First-principles data

crystal	space group	case	method	remark	highest zone-center phonon frequency [cm⁻¹]
AlPd6Te	#123	-	PET-OMat-S (machine-learned potential)	without LO-TO splitting	223
C20H8S2	#14	external pressure of 4.5 GPa	PET-OMAD-S+D3(BJ) (machine-learned potential)	without LO-TO splitting	3157
Y4ZrN5	I4/m	-	PET-MAD-S 1.6 (machine-learned potential)	without LO-TO splitting	486
C6H4S4	#2	external pressure of 4 GPa	HSE06+D3(BJ)	without LO-TO splitting	3295
InMnGaBr6	#149	-	DFT (LDA)	without LO-TO splitting	209
Hf3Si5C8	#156	-	PET-OMAD-S (machine-learned potential)	without LO-TO splitting	867
VFe2Al	Fm-3m	+0.5% biaxial strain in the (001) plane	DFT-r2SCAN	without LO-TO splitting	392
IrNi4Ag3	#156	-	PET-OMat-S (machine-learned potential)	without LO-TO splitting	272